Within RPBE-D3//r2SCAN+rVV10, pyridine adsorbed on α-cristobalite SiO2(101) with 4.9 Si-CH3 per nm² (coverage 0.61 per nm², intact) (remark: not checked against measurements) is found to have an adsorption energy (negative if bound) of -0.38 eV. Within r2SCAN+rVV10, the reaction [C4H9S]* + MoO2Cl2 → Cl* + [C4H9S]MoO2Cl at a full inhibitor layer of butanethiol (bound by BuSH → C4H9S* + ½ H2; 6.1 per nm²) on Co (0001), bare (1.47 nm² cell) (remark: not checked against measurements) is found to have a reaction energy (from the separated reactants to the adsorbed products) of 0.40 eV.